Sr2SnPbO6 (#123), pressure: 4 GPa / PBE / mean atomic volume 14 Å^3/atom
SrPbTi2O6 (#123), (001) in-plane biaxial strain of +2.25% / PET-MAD-S 1.6 (machine-learned potential) / mean atomic volume 12 Å^3/atom